Si8CGe7 (Pmm2), Sb substituting for Si (site 4 of 6), 1 in 16 by DFT-LDA (remark: doubtful: it includes the strain energy of another functional's geometry) => substitution energy 0.9 eV
γ2-Mn5Al8 (R3m), Re substituting for Mn (next to 6 Al and 6 Mn), 1 in 10 by DFT (PBEsol) (remark: doubtful) => substitution energy 0.2 eV
MoTa₇ (#10), substitutional Ti impurity at the Ta site (site 2 of 4), 1 of 28 replaced by rev-vdW-DF2 (remark: doubtful: it includes the strain energy of another functional's geometry) => substitution energy 0.1 eV
Hf3N (R-3c), Zr substituting for Hf, 1 in 24 by PET-OMAD-S (machine-learned potential) => substitution energy 0.0 eV
Si-III, Zn at a substitutional site, 1 of 64 replaced by DFT-LDA (remark: doubtful: it includes the strain energy of another functional's geometry) => substitution energy 0.7 eV
Ru2Co (P-3m1), Pd substituting for Ru, 1 in 18 by r²SCAN+rVV10 (remark: doubtful: it includes the strain energy of another functional's geometry) => substitution energy -0.1 eV
Cs4HClBr2 (P2/m), S substituting for Br (site 2 of 2), 1 in 8 by PET-OMat-S+D3(BJ) (machine-learned potential) => substitution energy 2.5 eV
clinopyroxene MgGeO3 (C2/c), Sn substituting for Ge, 1 in 8 by r²SCAN+D3(BJ) (remark: doubtful: the cell isn't fully relaxed) => substitution energy 1.2 eV
HfZrAsP (P-6m2), Se substituting for P, 1 in 8 by rVV10 (remark: doubtful: it includes the strain energy of another functional's geometry) => substitution energy 0.9 eV
CuPt₇ (#225), substitutional Sc impurity at the Pt site (next to 12 Pt), 1 of 28 replaced by HSE06 hybrid DFT => substitution energy -4.3 eV
Cd₃Cl₃P (#6), substitutional N impurity at the P site, 1 of 4 replaced by DFT (PBEsol) => substitution energy 1.2 eV
Sc4PdGa3 (Pmm2), Ta substituting for Sc (next to 7 Ga), 1 in 16 by PET-MAD-S 1.6 (machine-learned potential) => substitution energy 1.3 eV
Ba₂Cu₄Ge₃Sn (#21), substitutional Bi impurity at the Ge site (4-fold site), 1 of 9 replaced by PET-OMAD-S (machine-learned potential) => substitution energy 0.0 eV
Y5Zn2Bi (I4/mcm), Zr substituting for Y (14-fold site), 1 in 20 by PET-OMAD-S (machine-learned potential) => substitution energy 0.6 eV
Al₅IrNiRu₃ (#99), substitutional Pt impurity at the Ni site, 1 of 4 replaced by DFT (PBEsol) => substitution energy -0.8 eV
Al₂Ga₅P₄Sb₃ (#8), substitutional S impurity at the Sb site (site 2 of 3), 1 of 9 replaced by DFT-LDA (remark: doubtful: it includes the strain energy of another functional's geometry) => substitution energy -0.8 eV
Mg₂O₄Si (#164), substitutional Sn impurity at the Si site, 1 of 6 replaced by r2SCAN meta-GGA => substitution energy 5.2 eV
D019 Co₃W (#194), substitutional Pt impurity at the Co site, 1 of 18 replaced by optB88-vdW (remark: doubtful: it includes the strain energy of another functional's geometry) => substitution energy 0.0 eV
Hg₃STe₂ (#5), substitutional Sb impurity at the Te site, 1 of 8 replaced by rev-vdW-DF2 (remark: doubtful: it includes the strain energy of another functional's geometry) => substitution energy 0.7 eV
LaPt₄Zn (#65), substitutional Al impurity at the Zn site, 1 of 6 replaced by r2SCAN meta-GGA => substitution energy -1.2 eV
In2AlN3 (P3m1), C substituting for N (site 2 of 6), 1 in 18 by LAK (remark: doubtful: it includes the strain energy of another functional's geometry) => substitution energy 3.4 eV
Nb4IrPd3Si4 (Pm), Ge substituting for Si (site 4 of 4), 1 in 8 by r²SCAN+SOC => substitution energy 0.8 eV
Ge₇Rh₅ (#107), substitutional Si impurity at the Ge site (site 1 of 3), 1 of 21 replaced by r²SCAN+SOC (remark: doubtful: it includes the strain energy of another functional's geometry) => substitution energy -0.2 eV
TiW (#146), substitutional vanadium impurity at the Ti site (12-fold site), 1 of 16 replaced by DFT (PBEsol) => substitution energy 0.1 eV